DFT results

| crystal | case | functional | minimum Cu-Mo internuclear distance [Å] | Bader charge on the copper solute [e] | additional expansion perpendicular to the boundary plane vs. the clean boundary [Å] |
|---|---|---|---|---|---|
| Cu at the Σ9 (221)[1-10] symmetric tilt grain boundary in bcc Mo | substituting for Mo, 3.36 solute atoms per nm² | r2SCAN | 2.40 | -0.63 | -0.16 |